Computed values

compound & system & method & remark & S 2p3/2 binding energy (referenced to the vacuum level of the adsorbate-free surface, calibrated to one measured line) [eV] \\
\hline
bare a-HfO₂ & S atom (in SH; bonded to H, and to Hf of the surface; accepting an H bond from O) of reacted H2S (split into SH (on Hf) and H (on O)), adsorption density 0.84 nm⁻² & r²SCAN ΔSCF on r²SCAN+rVV10 geometries & its lab check passed, but had no case like this; one small patch, and a learned potential made the glass; other products may be lower & 166.90 \\
(111)-oriented bixbyite In₂O₃ with a bare surface & S atom (bonded to H and C, and to In of the surface; donating an H bond to O) of intact adsorbed EtSH, adsorption density 0.56 nm⁻² & r²SCAN ΔSCF on r²SCAN+rVV10 geometries & its lab check passed, but had no case like this; at best metastable, as a reacted form is lower & 168.94 \\